DFT-r2SCAN run on Ba2La2CuO3N2 (space group Immm) finished: volume per atom = 17 Å³ per atom